Computed values

According to r²SCAN+rVV10, a neutral vacant zinc site (Va_{Zn}) in Zn2CaAs2 [#164] has a vacancy-induced change in total magnetic moment of 0.00 μ_B.
According to r²SCAN, Bi3Gd [#194] has a volume of 30 Å³ per atom.
At the r²SCAN+rVV10 level, Ba4InI3 [P2/c] shows a volume of 44 Å³ per atom.
At the r²SCAN level, the (110) face of Ta3Y2Ge4 [#14] shows a surface energy σ of 1.9 J m⁻².
According to r²SCAN+rVV10, the (101) surface of K2HfF6 [C2/c] has a surface energy σ of 0.5 J m⁻².
According to r²SCAN, interstitial Ge in fluorite-type CoSi2 [Fm-3m] (remark: with one Co atom pushed out of its site, with the framework broken) has an E_b of one added Ge atom of -2.09 eV.
According to r²SCAN, Ag3Ge5P6 [#217] has a bulk modulus of 73 GPa.
According to r²SCAN+rVV10, the (0001) face of Sn3Bi2Se6 [#166] has a surface energy σ of 0.1 J m⁻².
According to r²SCAN, GaCo6Fe5 [#71] has a volume of 11 Å³ per atom.
Experimentally, CrSi (P213) has a band gap of 0 eV (metallic, no gap). At the HSE level, B20 chromium monosilicide shows a calculated electronic band gap of 0.0 eV.
According to r²SCAN+rVV10, AgBiF4 [P4/mmm] has a bulk modulus of 86 GPa.
According to GGA-PBEsol, the (331) face of AlPdLi2 [#216] has a surface energy σ of 1.1 J m⁻².